Computed values

Sb8O9 (space group R3m)
functional: r²SCAN+rVV10
net magnetic moment: 0.00 μB/atom

Mn7Si2B6 (space group Cmmm), (010) surface
functional: r2SCAN meta-GGA
surface energy: 2.14 J/m2

CaSr$_{2}$O$_{3}$ (space group P$\bar{3}$m1)
functional: HSE06 hybrid DFT
theoretical band gap: 4.87 eV

ZnMg$_{2}$N$_{2}$ (space group Ibca)
functional: r2SCAN meta-GGA
density: 3.97 g/cm³
energy above competing phases: 19 meV/atom
cohesive energy: 3.55 eV/atom

Cu$_{19}$O$_{10}$ (space group P2/m)
functional: r²SCAN+U+rVV10
formation energy: -0.55 eV/atom

Zn3Ga4N6 (space group P63mc)
functional: r2SCAN meta-GGA
net magnetic moment: 0.00 μB/atom

Nd$_{3}$SiN$_{3}$ (space group P2$_{1}$/m)
functional: r2SCAN meta-GGA
remark: 4f levels left out
theoretical band gap: 0.00 eV

Li2YPd2 (space group P4/mmm)
functional: r2SCAN meta-GGA
density: 5.92 g/cm³
energy above competing phases: 18 meV/atom
cohesive energy: 3.66 eV/atom
states at Fermi level: 0.36 per eV per atom

Lu$_{3}$GdO$_{6}$ (space group Ia$\bar{3}$)
functional: r2SCAN meta-GGA
bulk modulus: 159 GPa

Cu2CdSiTeSe3 (space group Cm), (11-2) surface
functional: r2SCAN meta-GGA
surface energy: 0.41 J/m2

TaHf$_{2}$Si$_{2}$ (space group P4/mbm)
functional: r2SCAN meta-GGA
shear modulus: 122 GPa
Young's modulus: 298 GPa

PtEr (space group Cmcm)
functional: r²SCAN with the RPA's correction
mean energy of a set of vacancies with the RPA's correction: 2.00 eV

Rh$_{3}$Ru$_{2}$ (space group R$\bar{3}$m), (0001) surface
functional: BEEF-vdW, on RPBE's structures
adsorption energy of N by BEEF-vdW: -0.20 eV
adsorption energy of O by BEEF-vdW: 0.26 eV
adsorption energy of N less that of O by BEEF-vdW: -0.46 eV

ScAsO$_{3}$ (space group P6$_{3}$22)
functional: r²SCAN+rVV10
bulk modulus: 46 GPa

Re$_{3}$Nb$_{5}$ (space group Im$\bar{3}$m), (310) surface
functional: r2SCAN meta-GGA
surface energy: 3.33 J/m2

AgC$_{4}$N$_{3}$ (space group Ima2), (010) surface
functional: band alignment (HSE06, as a correction to r²SCAN+rVV10)
limiting barrier from InP by HSE06: 1.11 eV
barrier for holes from InP by HSE06 at the most stable face: 1.11 eV
barrier for electrons from InP by HSE06 at the most stable face: 2.15 eV